Calculated properties

zincblende GaN (biaxially strained by +1.5% in the (001) plane) was studied in LDA, where its calculated smallest direct gap equals 1.373 eV. Experimentally, unstrained GaN (zincblende, F-43m) has a band gap of 3.3 eV (0 K, direct).
Al2 C2 Hf3 Sr3 (P-4m2, #115) was studied in PBE, where its density of states within about 0.2 eV of the Fermi level equals 0.389 states/eV per atom.
C1 Ge2 Si1 (P3m1, #156) was studied in r²SCAN, where its density of states within about 0.2 eV of the Fermi level equals 0.247 states/eV per atom.
Within PBE, CuAu-ordered GaSb0.5As0.5 (P-4m2, #115) is found to have a volume of 26.9 Å³/atom.
Within optB86b-vdW, ordered Sn0.25Ge0.75Te0.25Se0.75 (Pm, #6) (biaxially strained by +0.8% in the (001) plane) (remark: doubtful) is found to have an electron effective mass of 0.41 m_e.
Within LDA, ordered AlSe0.5S0.5 (Pmn2_1, #31) (uniaxial strain ∥ [100]: +1.6%, transverse dimensions constant) (remark: doubtful: it relaxed to a cell whose proportions differ from the given one's by over 8%) is found to have an energy relative to the unstrained cell of 1.768 meV/atom and a uniaxial stress, positive in tension of 1.485 GPa.
As1 Bi2 O8 P1 (C2, #5) was studied in PBE (remark: doubtful), where its hole mass (harmonic mean over directions) equals 1.570 m_e.
Within HSE06@PBE, ordered Rb0.5Li0.5PbCl3 (P4/mmm, #123) is found to have a calculated band gap of 2.10 eV.
Within SevenNet-l3i5 (machine-learned potential), HfTiW2Mo2 (Imm2) (-1% biaxial strain in the (001) plane) is found to have an energy relative to the unstrained cell of 2.228 meV/atom and a mean in-plane stress, positive in tension of -1.994 GPa.
Bi1 Mn2 O6 Sr1 (I4mm, #107) was studied in PBEsol, where its volume equals 11.4 Å³/atom.
Within r²SCAN, ordered Sn0.375Si0.625 (P-43m, #215) (under uniaxial strain of +2.4% in the [111] direction) is found to have a volume of 25.6 Å³/atom.
ordered Mg0.5Zn0.5Se (R-3m, #166) (uniaxial strain ∥ [0001]: +2%, transverse dimensions constant) was studied in PBEsol (remark: without LO-TO splitting), where its highest zone-center phonon equals 262 cm-1.
As1 N4 Sc2 Ta1 (P-6m2, #187) (with the lattice vectors of Sc2TaSbN4) was studied in PBEsol, where its calculated band gap equals 0.00 eV.
A two-dimensional crystal of Ga2 Se2 Te1 was studied in PBE (remark: doubtful), where its work function equals 5.30 eV.
Within PET-OMAD-S (machine-learned potential), B20 CoSi is found to have a volume of 10.5 Å³/atom.
A two-dimensional crystal of Ni1 Se1 (biaxial in-plane strain ε = +4%) was studied in PET-OMAD-S (machine-learned potential), where its energy relative to the unstrained cell equals 6.899 meV/atom and its mean in-plane stress, positive in tension equals 0.719 N/m.